Calculated properties

formula & symmetry & case & functional & remark & formation energy with Fermi level at valence band top (charge +2) [eV] & formation energy with Fermi level at valence band top (charge +1) [eV] & formation energy with Fermi level at valence band top (charge 0) [eV] & formation energy with Fermi level at valence band top (charge -1) [eV] & formation energy with Fermi level at valence band top (charge -2) [eV] & formation energy with Fermi level in mid gap [eV] \\
\hline
cubic InAl3P4 & P-43m, No. 215 & niobium at the indium position, alloy with ordered site occupancies, growth conditions best suited to forming the defect, μ_Nb − μ_Nb(elemental) = -1.45 eV, μ_In − μ_In(elemental) = 0 eV & r²SCAN with HSE06 band edges & not checked against measurements & 1.23 & 1.70 & 2.72 & 5.18 & 8.12 & 2.72 \\